Relaxed structures from a DFT study of the reaction AlCl3* → AlCl2* + Cl* on Al-terminated Al3Ti(110) precovered with 10.0 Cl per nm²

They can include metastable forms and reference structures, such as a clean host or a free molecule. Learned potentials proposed many of the starting structures, and made any amorphous part.

A slab (Al66Cl14Ti18), relaxed in rev-vdW-DF2 with the first 48 atoms held:
98
Lattice="10.842 0 0 -2.7105 12.9145 0 0 0 25" pbc="T T F"
Al 1.355 2.152 6
Al 4.066 2.152 6
Al 6.776 2.152 6
Al 9.487 2.152 6
Al -1.355 6.457 6
Al 1.355 6.457 6
Al 4.066 6.457 6
Al 6.776 6.457 6
Al -1.355 10.762 6
Al 1.355 10.762 6
Al 4.066 10.762 6
Al 6.776 10.762 6
Al 0 0 7.355
Ti 2.711 0 7.355
Al 5.421 0 7.355
Ti 8.132 0 7.355
Ti 0 4.305 7.355
Al 2.71 4.305 7.355
Ti 5.421 4.305 7.355
Al 8.132 4.305 7.355
Al 0 8.61 7.355
Ti 2.711 8.61 7.355
Al 5.421 8.61 7.355
Ti 8.131 8.61 7.355
Al 1.355 2.152 8.71
Al 4.066 2.152 8.71
Al 6.776 2.152 8.71
Al 9.487 2.152 8.71
Al -1.355 6.457 8.71
Al 1.355 6.457 8.71
Al 4.066 6.457 8.71
Al 6.776 6.457 8.71
Al -1.355 10.762 8.71
Al 1.355 10.762 8.71
Al 4.066 10.762 8.71
Al 6.776 10.762 8.71
Ti 0 0 10.066
Al 2.711 0 10.066
Ti 5.421 0 10.066
Al 8.132 0 10.066
Al 0 4.305 10.066
Ti 2.71 4.305 10.066
Al 5.421 4.305 10.066
Ti 8.132 4.305 10.066
Ti 0 8.61 10.066
Al 2.711 8.61 10.066
Ti 5.421 8.61 10.066
Al 8.131 8.61 10.066
Al 6.757 2.146 11.342
Al -1.348 6.481 11.34
Al 4.072 2.162 11.395
Al 6.777 6.456 11.365
Al -1.345 10.778 11.374
Al 6.79 10.791 11.371
Al 1.393 2.183 11.515
Al 9.469 2.161 11.485
Al 4.08 6.436 11.476
Al 1.343 6.469 11.457
Al 1.349 10.737 11.533
Al 4.077 10.739 11.525
Ti 2.703 0.013 12.749
Ti -0.005 4.332 12.72
Al 5.529 8.695 12.749
Al 5.429 0.074 12.764
Ti 5.444 4.27 12.802
Al 8.146 4.342 12.752
Ti 2.725 8.524 12.838
Al -0.052 8.652 12.778
Al -2.707 12.897 12.786
Ti 5.451 12.901 12.776
Al 2.703 4.515 12.915
Ti 8.157 8.642 12.878
Al 7.16 2.115 13.872
Al -1.279 6.341 13.914
Al 6.74 6.333 13.942
Al 3.765 2.168 14.024
Al -1.278 10.754 14.072
Al 6.736 10.771 14.086
Cl -0.132 2.799 14.748
Cl 2.704 10.267 14.727
Al 4.311 5.597 14.809
Cl 4.395 7.923 14.836
Al 1.524 0.962 14.867
Cl 1.302 7.737 14.95
Al 1.084 11.974 14.894
Al 4.315 11.971 14.931
Al 1.005 5.442 14.95
Al 9.251 0.881 15.068
Cl 5.64 2.908 15.333
Cl 8.104 7.356 15.553
Cl -0.239 10.572 16.238
Cl 2.711 2.313 16.258
Cl 5.704 10.672 16.301
Cl 0.167 0.064 16.464
Cl 2.658 12.691 16.505
Cl 8.256 1.712 16.834
Cl 4.068 5.43 16.922
Cl 0.565 5.221 17.03
